First-principles data

PBE0-D3(BJ) on r2SCAN+rVV10 geometries predicts that the reaction Si-O + NH3 → Si-NH2 + H-O of one molecule with one Si-O bond in OSG network (SiCOH) of composition Si27C18O45H54 with 1.5 silicon atoms per CH3 group (one site selected for low final-state energy, d(Si–O) = 1.63 Å, ∠Si–O–Si = 138°, attacked Si with 3 O and 1 C neighbors, leaving O with 2 Si) (remark: barely checked against measurements; the glass is a bond-switching model; probably about 0.2 eV too low, to judge by coupled cluster on molecules) has an energy of the activated complex relative to the free gas and the bare glass of 1.04 eV and an Ea (from the molecule's lowest state next to the bond) of 0.68 eV.